Simulation summary

| formula | symmetry | system | method | remark | formation energy E_f [eV] |
|---|---|---|---|---|---|
| Y2SiS | I41/amd | neutral Y vacancy, 32-atom cell, from the pure elements | r²SCAN+SOC | doubtful: it includes the strain energy of another functional's geometry | 5.37 |